{"compound": "IrPtSn4", "space_group": "P4/mmm", "method": "r2SCAN", "computed band-gap energy [eV]": 0.00}
{"compound": "In3TeIS", "space_group": "P3m1", "system": "in the In3TeSeS lattice", "method": "TM", "computed band-gap energy [eV]": 0.00}